Calculated properties

[r2SCAN+rVV10] RbBi2BrF6 (space group Cmmm): D_calc = 6.21 g cm⁻³, energy of cohesion = 3.81 eV per atom
[r2SCAN+rVV10] cubic Na3SbSe4 (space group I-43m): D_calc = 4.11 g cm⁻³, decomposition energy ΔEd (compound minus competing phases) = -3 meV per atom, energy of cohesion = 3.00 eV per atom
[PBE] tetragonal B2 Ru1 Ta2 (space group P4/mbm): D_calc = 13.50 g cm⁻³, decomposition energy ΔEd (compound minus competing phases) = 37 meV per atom, energy of cohesion = 7.78 eV per atom, N(EF) = 0.39 per eV per atom
[PBE] Cs2EuMg2Te4 (space group Ima2): D_calc = 4.21 g cm⁻³, decomposition energy ΔEd (compound minus competing phases) = -2 meV per atom, energy of cohesion = 2.91 eV per atom
[r2SCAN+rVV10] RbPb2Br5 (space group I4/mcm): D_calc = 5.88 g cm⁻³, decomposition energy ΔEd (compound minus competing phases) = -22 meV per atom, energy of cohesion = 3.13 eV per atom
[r²SCAN] orthorhombic La1 Lu1 Se3 (space group Cmcm): D_calc = 6.83 g cm⁻³, decomposition energy ΔEd (compound minus competing phases) = -6 meV per atom, energy of cohesion = 5.41 eV per atom
[r²SCAN] rhombohedral C1 P1 S2 U4 (space group R-3m): D_calc = 10.68 g cm⁻³, decomposition energy ΔEd (compound minus competing phases) = 30 meV per atom, energy of cohesion = 6.12 eV per atom, N(EF) = 1.05 per eV per atom
[PBE] Sc8Zr2Al3Si7 (space group Amm2): D_calc = 3.60 g cm⁻³, decomposition energy ΔEd (compound minus competing phases) = 37 meV per atom, energy of cohesion = 5.10 eV per atom, N(EF) = 0.64 per eV per atom
[r²SCAN] orthorhombic As2 Cu1 Mn2 Na1 (space group Pmmn): D_calc = 5.06 g cm⁻³, decomposition energy ΔEd (compound minus competing phases) = 29 meV per atom, energy of cohesion = 3.32 eV per atom
[r²SCAN] orthorhombic Bi1 Ca2 O6 V1 (space group Cmc2_1): D_calc = 4.93 g cm⁻³, decomposition energy ΔEd (compound minus competing phases) = -40 meV per atom, energy of cohesion = 5.52 eV per atom
[r²SCAN] monoclinic Hg1 O2 Sr1 (space group C2/c): D_calc = 7.05 g cm⁻³, decomposition energy ΔEd (compound minus competing phases) = 19 meV per atom, energy of cohesion = 3.82 eV per atom
[PBE] beta-KSbP2Se6: D_calc = 3.86 g cm⁻³, decomposition energy ΔEd (compound minus competing phases) = -20 meV per atom, energy of cohesion = 3.00 eV per atom
[r²SCAN] cubic Ca1 Cs1 F6 Lu1 (space group F-43m): D_calc = 4.46 g cm⁻³, energy of cohesion = 5.37 eV per atom
[r²SCAN] cubic F6 Na1 Rb2 Sc1 (space group Fm-3m): D_calc = 3.72 g cm⁻³, decomposition energy ΔEd (compound minus competing phases) = -43 meV per atom, energy of cohesion = 4.78 eV per atom
[PBE] cubic Au1 Na7 (space group Fm-3m): D_calc = 2.44 g cm⁻³, decomposition energy ΔEd (compound minus competing phases) = 67 meV per atom, energy of cohesion = 1.37 eV per atom, N(EF) = 0.37 per eV per atom
[PBE] orthorhombic Ge2 Mn2 Nb1 Sc1 (space group Pmn2_1): D_calc = 6.89 g cm⁻³, decomposition energy ΔEd (compound minus competing phases) = 40 meV per atom, energy of cohesion = 4.84 eV per atom, N(EF) = 0.54 per eV per atom